Calculated properties

SnGe2SeTe2(010) surface (P3m1), film 8.5 angstroms in thickness; r²SCAN; electron affinity (EA): 4.04 eV
Bi2Te3 (R-3m), 2D sheet, 1-layer; PBE+D3; electron affinity (EA): 4.31 eV [observed: Bi2Te3 (R-3m): electron affinity = 5.2 eV]
TiGeO4(100) surface (Pmn21), film 8.7 angstroms in thickness; r²SCAN; electron affinity (EA): 4.13 eV
Y2O3(0001) surface (R-3c), film 7.5 angstroms in thickness; PBEsol; electron affinity (EA): 1.39 eV [observed: Y2O3 (Ia-3): electron affinity = 1.84 eV]